Computed values

| Crystal | System | Functional | Remark | Result |
|---|---|---|---|---|
| hydrogen-passivated (2×1) reconstruction of the silicon (001) surface, outside the reaction site | reaction SiH3* + H* → SiH2* + H2(g) (elimination from an adsorbed fragment; the group's H leaves with the other site's H) at the two atoms of one dimer (Si-SiH3 and Si-H), slab model with a 2.36 nm² lateral cell | HSE06-D3(BJ)//r2SCAN+rVV10 | not checked against measurements; the path's product lies well above the lowest | energy barrier of the reverse surface reaction, from adsorbed products 0.08 eV |
| α-cristobalite SiO2(101) with 4.9 single silanols per nm² | reaction O-Hf(NEt2)3* → O-Hf(NEt2)(NEtCHMe)* + HNEt2 (hydrogen transfer between ligands; following O-H* + Hf(NEt2)4 → O-Hf(NEt2)3* + HNEt2; the grafted Hf is bonded to one O and one OH of the surface), 1.63 nm² cell | ωB97M-V//r2SCAN+rVV10 | not checked against measurements; other bonds change too | energy barrier of the reverse surface reaction, from adsorbed products 0.96 eV; overall energy barrier including desorption (largest rise from any state to a later one) 1.98 eV |